r2SCAN+rVV10 gives a neutral Ga atom on Si's site in H-Si(110) surface (periodic cell with a 1.25 nm² cross section) (remark: its k-points omit Γ, so the gap may be too wide) a highest occupied level of the slab (with Ga in the top atomic layer, without that site's H, relative to vacuum) of -4.97 eV and a lowest unoccupied level of the slab (with Ga in the top atomic layer, without that site's H, relative to vacuum) of -3.52 eV.